DFT results

Calculations on In4HfTiSe6 (Pm) with PBEsol (remark: doubtful: it includes the strain energy of another functional's geometry) yield an In2TiSe3–In2HfSe3 mixing energy (P21/m endmembers as reference) of 1.917 meV atom⁻¹.